## Ti$_{2}$AlN (P6$_{3}$/mmc), Ga$_\text{Ti}$ center
DFT (r2SCAN) results
remark: not checked against measurements
solution energy (against bulk Ga and bulk Ti): 3.24 eV

## TaN (P-62m), Pt on Ta's site, the lowest of the inequivalent sites
RPBE on r2SCAN geometries results
remark: not checked against measurements; may not be converged with the cell's size
solution energy (against bulk Pt and bulk Ta): 3.81 eV

## amorphous GeSe$_{2}$ network, one H2 molecule, at one cell's lowest site, centred 3.56 Å from the nearest atom of the undisturbed glass, closest contact H to Se 3.33 Å
r2SCAN+rVV10 results
remark: not checked against measurements; a learned potential made the glass
solution energy (from the free gas, negative if bound): -0.12 eV
zero-point correction to the solution energy: 0.04 eV

## amorphous SnO2, one Kr atom, at one cell's lowest site, centred 1.43 Å from the nearest atom of the undisturbed glass, closest contact Kr to O 2.61 Å
r2SCAN+rVV10 results
remark: not checked against measurements; a learned potential made the glass; bonds of the glass change
solution energy (from the free gas, negative if bound): 2.42 eV
zero-point correction to the solution energy: 0.02 eV